DFT results

crystal	case	method	result
isolated neutral Zn–Nb atom pair	most stable electronic state found, plus sign indicates excess positive charge on the Nb side	scalar-relativistic r²SCAN	dipole moment μ at an interatomic distance of 0.7 Å 3.81 D; dipole moment μ at an interatomic distance of 0.8 Å 4.23 D; dipole moment μ at an interatomic distance of 0.9 Å 4.57 D; dipole moment μ at an interatomic distance of 1 Å 5.61 D; dipole moment μ at an interatomic distance of 1.1 Å 5.42 D; dipole moment μ at an interatomic distance of 1.2 Å 5.14 D
isolated neutral Mn–Y atom pair	most stable electronic state found, plus sign indicates excess positive charge on the Y side	scalar-relativistic r²SCAN	dipole moment μ at an interatomic distance of 2 Å 1.51 D; dipole moment μ at an interatomic distance of 2.2 Å 2.30 D
gaseous SF2Br	name: bromodifluorosulfur	ωB97M-V without VV10//ωB97X-D3(BJ)	μ 0.82 D
gaseous SF5Cl	name: chloropentafluorosulfur	ωB97M-V without VV10//ωB97X-D3(BJ)	μ 0.57 D
gaseous SiHBr3	-	PBE0-D3(BJ)	dipole moment μ 0.62 D; highest occupied molecular orbital energy -8.55 eV; calculated HOMO–LUMO energy gap 7.35 eV; zero-point vibration energy 32.9 kJ/mol; S°(298 K) 348 J/(mol K)
isolated neutral Se–Pb atom pair	most stable electronic state found, plus sign indicates excess positive charge on the Pb side	scalar-relativistic r²SCAN	dipole moment μ at an interatomic distance of 0.35 Å -3.89 D; dipole moment μ at an interatomic distance of 0.4 Å -3.03 D; dipole moment μ at an interatomic distance of 0.45 Å 1.03 D; dipole moment μ at an interatomic distance of 0.5 Å 4.15 D; dipole moment μ at an interatomic distance of 0.6 Å 1.84 D; dipole moment μ at an interatomic distance of 0.7 Å -3.17 D
gaseous C8H28N8Si (SMILES CN(C)N[Si](NN(C)C)(NN(C)C)NN(C)C)	from the crystal with space group P2/c, 4 formula units per primitive cell	rev-vdW-DF2	dipole moment μ 0.01 D; d_avg(Si–N) 1.730 Å
gaseous WF6(PMe3)	name: hexafluoro(trimethylphosphine)tungsten	ωB97M-V without VV10//ωB97X-D3(BJ)	μ 7.49 D
gaseous CoCl2(NCMe)	NCMe: acetonitrile	PBE0-D3(BJ)	electric dipole moment 9.49 D; highest occupied molecular orbital (HOMO) energy -7.38 eV; calculated HOMO-LUMO energy gap 4.72 eV; zero point energy 128.7 kJ/mol; S°(298 K) 427 J/(mol K); calculated harmonic wavenumber of the strongest IR absorption band 448 1/cm
gaseous Nb(SiH3)F4	-	PBE0-D3(BJ)	electric dipole moment 0.43 D; highest occupied molecular orbital (HOMO) energy -8.14 eV; calculated HOMO-LUMO energy gap 5.18 eV; zero point energy 87.2 kJ/mol; S°(298 K) 410 J/(mol K); calculated harmonic wavenumber of the strongest IR absorption band 693 1/cm
gaseous BHEt2	-	PBE0-D3(BJ)	electric dipole moment 0.53 D; highest occupied molecular orbital (HOMO) energy -8.21 eV; calculated HOMO-LUMO energy gap 7.55 eV; zero point energy 372.7 kJ/mol; S°(298 K) 349 J/(mol K); calculated harmonic wavenumber of the strongest IR absorption band 2547 1/cm
gaseous SeHI	-	PBE0-D3(BJ)	electric dipole moment 0.77 D; highest occupied molecular orbital (HOMO) energy -6.76 eV; calculated HOMO-LUMO energy gap 3.98 eV; zero point energy 20.3 kJ/mol; S°(298 K) 283 J/(mol K); calculated harmonic wavenumber of the strongest IR absorption band 714 1/cm